| Crystal | Space group | System | Method | Result |
|---|---|---|---|---|
| monoclinic Cu2IrO5(31-4) slab | C2/c | - | r²SCAN | surface energy 0.91 J/m2 |
| monoclinic La4Y11S22 | C2/m | - | r2SCAN+rVV10 | net magnetic moment 0.00 μB/atom |
| B2 TiOs | Pm-3m | species: O2 | r²SCAN | energy given off on taking up O2 8.41 eV per molecule; mass that the first step takes up as O2 11.8 % |
| smithsonite (zinc carbonate) | - | - | HSE06 | net magnetic moment 0.00 μB/atom |